First-principles data

Task: estimate the PBEsol result for CoPtSi4 (11-20) [No. 166] (thickness t = 5.8 Å).
Answer: theoretical band gap 0.0 eV

Q: What does PBEsol give for a neutral Ru vacancy (V_Ru) in MoRu [No. 187] (biaxially strained by +1.2% in the (0001) plane, cell of 36 atoms)?
A: The density of states within about 0.4 eV of the Fermi level is 0.987 states/eV per atom.

Task: estimate the r2SCAN result for a (110) slab of nickel monoaluminide (roughly 12 Å in thickness, outermost Al sites occupied by Si).
Answer: density of states within about 0.2 eV of the Fermi level 0.374 states/eV per atom

Q: What does PBE give for an atomically thin sheet of CrSiTeS2 (remark: not the ground state)?
A: The net magnetic moment is 0.6 μB per atom.

Q: What does r2SCAN give for a (001) slab of MoNi (~11 Å slab cut parallel to {001} of the tetragonal parent structure, with Nb occupying the outermost Mo sites)?
A: The density of states within about 0.2 eV of the Fermi level is 0.970 states/eV per atom, the spin polarisation near the Fermi level is 25.13 % and the largest spin moment on one atom is 0.577 μB.

Q: What does PBE give for Mg3ZnO4 [No. 221]?
A: The shear modulus (Hill average) is 103.3 GPa, the Young's modulus (Hill average) is 253.8 GPa, the energy of mixing from MgO and ZnO in the Fm-3m structure is -3.771 meV/atom, the Poisson's ratio (Hill average) is 0.228, the longitudinal speed of sound in a polycrystal is 8.254 km/s and the transverse speed of sound in a polycrystal is 4.899 km/s.

Q: What does PBEsol give for TaMo (1 0 0) [No. 65] (thickness t = 8.0 Å)?
A: The mean distance to the nearest neighbour is 2.651 Å, the distance between the film's outermost nuclei is 6.236 Å and the shortest distance between two atoms is 2.593 Å.

Task: estimate the PBEsol result for a neutral Bi vacancy (V_Bi) in demicheleite-(I) (bismuth sulfide iodide) [No. 62] (24-atom supercell, referenced to the pure elements).
Answer: formation energy 3.0 eV

Task: estimate the MACE-MPA-0 (machine-learned potential) result for a neutral Ga vacancy (V_Ga) in GaAlO3 [No. 155] (40-atom supercell, referenced to the pure elements).
Answer: formation energy 8.9 eV

Q: What does PBE give for W2Cr2PN3 [P3m1]?
A: The formation energy is -0.3 eV per atom.

Task: estimate the r2SCAN result for a neutral Ni vacancy in CoNi [R-3m] (32-atom cell, Ni-rich).
Answer: formation energy 1.7 eV

Q: What does PBE give for PdNiSi2 [No. 26]?
A: The lattice constant a is 3.396 Å, the lattice constant b is 5.931 Å, the lattice constant c is 5.411 Å, the density is 6.744 g/cm³, the mean distance to the nearest neighbour is 2.349 Å and the shortest distance between two atoms is 2.326 Å.

Q: What does PBEsol give for the (110) surface of rock-salt CsCl [Fm-3m] (7.3 Å film)?
A: The mean distance to the nearest neighbour is 3.385 Å, the distance between the film's outermost nuclei is 4.708 Å and the shortest distance between two atoms is 3.384 Å.

Q: What does PBEsol give for GeSn4SiN8 [No. 6]?
A: The mean electron effective mass is 0.17 electron masses.

Q: What does SevenNet-0 (machine-learned potential) give for Li3AgC2O6 [P1]?
A: The bulk modulus is 36 GPa.

Task: estimate the PBE result for Mn substituting for Cr in Mo3CrN4 [P-6m2] (1 in 4) (remark: doubtful: it includes the strain energy of another functional's geometry).
Answer: substitution energy 0.6 eV